According to DFT-r2SCAN, GaIn4Te5 (C2/m, No. 12) has a near-Fermi-level density of states (DOS, window half-width ≈ 0.2 eV) of 0.423 states/eV per atom.